DFT results

With r²SCAN, we obtain for Ba2PtAu3Ga4 [P-4m2] a closest Au–Ga contact distance of 2.60 Å, a closest Pt–Ga contact distance of 2.60 Å and a closest Ba–Pt contact distance of 3.48 Å.
Calculations on tetragonal Sr<sub>2</sub>CaPt<sub>4</sub>Sn<sub>3</sub> [P-4m2] with r²SCAN yield a closest Pt–Sn contact distance of 2.63 Å, a closest Ca–Pt contact distance of 2.81 Å and a closest Sr–Pt contact distance of 3.46 Å.
Calculations on orthorhombic Fr<sub>3</sub>IO<sub>5</sub> [Cmcm] with r²SCAN yield a closest I–O contact distance of 1.83 Å and a closest Fr–O contact distance of 3.01 Å.
With r²SCAN, we obtain for monoclinic La<sub>2</sub>Y<sub>3</sub>Pt<sub>4</sub> [P2<sub>1</sub>/c] a closest Y–Pt contact distance of 2.86 Å, a closest Pt–Pt contact distance of 2.87 Å and a closest La–Pt contact distance of 3.02 Å.
With r²SCAN, we obtain for monoclinic Ba<sub>3</sub>Sr<sub>3</sub>Ca<sub>8</sub> [C2/m] a closest Ca–Ca contact distance of 3.81 Å, a closest Sr–Ca contact distance of 4.03 Å and a closest Ba–Ca contact distance of 4.10 Å.
Calculations on orthorhombic Fe<sub>2</sub>ZrAl [Pmma] with r²SCAN yield a closest Fe–Fe contact distance of 2.40 Å, a closest Fe–Al contact distance of 2.53 Å and a closest Fe–Zr contact distance of 2.71 Å.
With r2SCAN+U, we obtain for monoclinic KMnHP<sub>3</sub>O<sub>10</sub> [C2/c] a closest H–O contact distance of 1.20 Å, a closest P–O contact distance of 1.49 Å, a closest Mn–O contact distance of 1.92 Å and a closest K–O contact distance of 2.86 Å.
With r²SCAN, we obtain for CaLaCo [P-3m1] a closest Co–Co contact distance of 2.31 Å, a closest La–Co contact distance of 3.03 Å and a closest Ca–Ca contact distance of 3.97 Å.
Calculations on rhombohedral AgNi<sub>2</sub>IrO<sub>6</sub> [R3] with r2SCAN+U yield a closest Ir–O contact distance of 1.92 Å, a closest Ni–O contact distance of 1.99 Å and a closest Ag–O contact distance of 2.17 Å.
Calculations on orthorhombic NiCu<sub>5</sub>Al<sub>2</sub> [Pbam] with r²SCAN yield a closest Ni–Al contact distance of 2.48 Å, a closest Cu–Al contact distance of 2.52 Å and a closest Cu–Cu contact distance of 2.54 Å.
Calculations on Co2Ni5Rh5 [C2/m] with r²SCAN yield a closest Co–Rh contact distance of 2.51 Å, a closest Co–Ni contact distance of 2.54 Å, a closest Ni–Rh contact distance of 2.55 Å and a closest Ni–Ni contact distance of 2.56 Å.
With r²SCAN, we obtain for triclinic Ag<sub>2</sub>S<sub>2</sub>O<sub>7</sub> (silver(I) disulfate) [P-1] a closest S–O contact distance of 1.45 Å and a closest Ag–O contact distance of 2.42 Å.
Calculations on tetragonal Cr<sub>2</sub>MnNi<sub>9</sub> [P4/mmm] with r²SCAN yield a closest Cr–Ni contact distance of 2.49 Å, a closest Ni–Ni contact distance of 2.49 Å and a closest Mn–Ni contact distance of 2.50 Å.
Calculations on Fr2FeF6 [I4/mmm] with r2SCAN+U yield a closest Fe–F contact distance of 1.77 Å and a closest Fr–F contact distance of 3.24 Å.
Calculations on orthorhombic LaGa<sub>2</sub>Al [Amm2] with r²SCAN yield a closest Al–Al contact distance of 2.71 Å, a closest Ga–Al contact distance of 2.72 Å, a closest Ga–Ga contact distance of 2.75 Å and a closest La–Ga contact distance of 3.17 Å.
Calculations on rhombohedral Y<sub>8</sub>CS<sub>3</sub> [R-3m] with r2SCAN+rVV10 yield a closest Y–C contact distance of 2.50 Å and a closest Y–S contact distance of 2.69 Å.